DFT results

PET-OMAD-S (machine-learned potential) predicts that ZnHgSe₂ in P-4m2, #115 has a mean atomic volume of 25 Å³ per atom.

EAM (force field) gives Co5PtNi4 in P3m1 a mean atomic volume of 11 Å³ per atom.